Simulation summary

According to r2SCAN+U, Zr11VO24 (space group P1) has a magnetic moment at the V site of 0.76 μ_B.
According to DFT (r2SCAN), K2NpPuN4 (space group P2/m) has a magnetic moment at the Np site of 1.33 μ_B and a magnetic moment at the Pu site of 3.57 μ_B.
At the r2SCAN+rVV10 level, Rb4AgPu3S8 (space group R-3m) shows a magnetic moment at the Ag site of -0.04 μ_B and a magnetic moment at the Pu site of 4.31 μ_B.
At the DFT (r2SCAN) level, PuPt2 (space group Fd-3m) shows a magnetic moment at the Pu site of 5.04 μ_B and a magnetic moment at the Pt site of -0.10 μ_B.
According to DFT (r2SCAN), LaNbMnGe2 (space group I-4m2) has a magnetic moment at the La site of -0.11 μ_B, a magnetic moment at the Nb site of -0.44 μ_B and a magnetic moment at the Mn site of 3.66 μ_B.
According to DFT (r2SCAN), Sr2Ca6Pt (space group Fm-3m) has a magnetic moment at the Sr site of 0.08 μ_B and a magnetic moment at the Pt site of 0.04 μ_B.
According to DFT (r2SCAN), Tl2AlCr2S6 (space group C2/m) has a magnetic moment at the Al site of 0.03 μ_B and a magnetic moment at the Cr site of 2.69 μ_B.
According to r2SCAN+U, CaAgCu2F8 (space group I-4) has a magnetic moment at the Ag site of 0.60 μ_B.
According to r2SCAN+U, Sr4NiFe3O12 (space group Im-3m) has a magnetic moment at the Ni site of 1.27 μ_B and a magnetic moment at the Fe site of 3.29 μ_B.
At the DFT (r2SCAN) level, Ni3Pt4Al (space group I4/mmm) shows a magnetic moment at the Pt site of 0.24 μ_B.
According to DFT (r2SCAN), Sc2N (space group I4_1/amd) has a magnetic moment at the Sc site of 0.15 μ_B.
At the DFT (r2SCAN) level, Np2PON (space group P3m1) shows a magnetic moment at the P site of -0.18 μ_B, a magnetic moment at the O site of -0.05 μ_B and a magnetic moment at the N site of -0.20 μ_B.
According to DFT (r2SCAN), NiAs-type CrTe has a magnetic moment at the Cr site of 3.86 μ_B and a magnetic moment at the Te site of -0.16 μ_B. As measured, it has an ordered moment of 2.45 μB (NiAs type, for Cr).
According to DFT (r2SCAN), Sr12MgZn5 (space group Immm) has a magnetic moment at the Mg site of -0.05 μ_B.
At the DFT (r2SCAN) level, NiPd6Au2 (space group C2/m) shows a magnetic moment at the Ni site of 1.31 μ_B.
According to DFT (r2SCAN), CoCrN2 (space group I-42d) has a magnetic moment at the Co site of 2.12 μ_B, a magnetic moment at the Cr site of -1.44 μ_B and a magnetic moment at the N site of 0.22 μ_B.
According to r2SCAN+U+rVV10, Cs3MnI5 (space group I4/mcm) has a magnetic moment at the Mn site of 4.50 μ_B.
According to r2SCAN+rVV10, CsK2VBr8 (space group P2/m) has a magnetic moment at the V site of 1.20 μ_B.
At the r2SCAN+U level, Nb2MoO6 (space group C2/m) shows a magnetic moment at the Mo site of 1.63 μ_B.
At the DFT (r2SCAN) level, Sc2MnCo3 (space group P6_3/mmc) shows a magnetic moment at the Sc site of -0.47 μ_B, a magnetic moment at the Mn site of 3.15 μ_B and a magnetic moment at the Co site of 1.74 μ_B.
At the DFT (r2SCAN) level, Co2PdPt8 (space group C2/m) shows a magnetic moment at the Co site of 2.29 μ_B and a magnetic moment at the Pd site of 0.17 μ_B.
According to DFT (r2SCAN), KUBS4 (space group P21/m) has a magnetic moment at the U site of 1.92 μ_B.
According to r2SCAN+U, Sr2FeAmO6 (space group Fm-3m) has a magnetic moment at the Fe site of 3.86 μ_B and a magnetic moment at the Am site of 4.12 μ_B.
According to DFT (r2SCAN), CrMn3N (space group Pmn2_1) has a magnetic moment at the Cr site of -2.46 μ_B and a magnetic moment at the N site of -0.06 μ_B.